{"formula": "tetragonal WReO₆", "sg": "P4/mmm", "case": "under 3 GPa", "xc": "vdW-DF-cx", "DOS at the Fermi level [states/eV per atom]": 0.170}
{"formula": "1T-TiSSe", "sg": "P3m1", "xc": "r2SCAN", "DOS at the Fermi level [states/eV per atom]": 0.112}
{"formula": "rhombohedral CoNi₃Ge₄", "sg": "R3", "xc": "PBEsol", "DOS at the Fermi level [states/eV per atom]": 0.588}
{"formula": "SrPbZrNbO6", "sg": "I-4", "xc": "vdW-DF-C09", "DOS at the Fermi level [states/eV per atom]": 0.329}
{"formula": "trigonal ScGe₂InTe₅", "sg": "P3m1", "case": "+1% isotropic strain within the (0001) plane", "xc": "rVV10", "DOS at the Fermi level [states/eV per atom]": 0.113, "ΔE vs. the undeformed cell [meV/atom]": 1.299, "⟨σ_∥⟩ (tension positive) [GPa]": 0.715}
{"formula": "orthorhombic PtPdGeSi", "sg": "Pmn2₁", "case": "using the PtNiGeSi cell parameters", "xc": "PBEsol", "DOS at the Fermi level [states/eV per atom]": 0.236}
{"formula": "Al2PN", "sg": "P-4m2", "case": "on the lattice of Ga2PN", "xc": "PBE", "DOS at the Fermi level [states/eV per atom]": 0.076}
{"formula": "L11 NiCu", "case": "under 4 GPa", "xc": "PBEsol", "DOS at the Fermi level [states/eV per atom]": 0.764, "avg. Fermi velocity v_F [10⁵ m/s]": 3.956}
{"formula": "tetragonal CdAuSb", "sg": "P4/nmm", "xc": "TPSS", "DOS at the Fermi level [states/eV per atom]": 0.268}
{"formula": "ZrHfCu2", "sg": "Pmma", "case": "at 4 GPa", "xc": "PBE", "remark": "doubtful: the k-mesh, or the interpolation on it, may be too coarse", "DOS at the Fermi level [states/eV per atom]": 0.921}
{"formula": "rhombohedral LaNbC₂", "sg": "R3̄m", "case": "using the YNbC₂ cell parameters", "xc": "PBEsol", "DOS at the Fermi level [states/eV per atom]": 0.177, "avg. Fermi velocity v_F [10⁵ m/s]": 4.812}
{"formula": "tetragonal ScCd₄", "sg": "I4/m", "xc": "AM05", "DOS at the Fermi level [states/eV per atom]": 0.511}
{"formula": "cubic AlVRe₂", "sg": "F4̄3m", "case": "uniaxial strain ε = +1.5% along [001]", "xc": "PBE", "DOS at the Fermi level [states/eV per atom]": 0.922, "avg. Fermi velocity v_F [10⁵ m/s]": 3.753}
{"formula": "trigonal Ti₃S₄Se₂", "sg": "P3̄m1", "xc": "rVV10", "DOS at the Fermi level [states/eV per atom]": 0.179}
{"formula": "trigonal WVN₂", "sg": "P3m1", "xc": "PBE", "DOS at the Fermi level [states/eV per atom]": 0.363}
{"formula": "Mn4AsP3", "sg": "P-6m2", "xc": "LDA", "DOS at the Fermi level [states/eV per atom]": 0.622, "spin polarisation of the electronic states near the Fermi level [%]": -19.58, "maximum local spin moment [μ_B]": 2.636}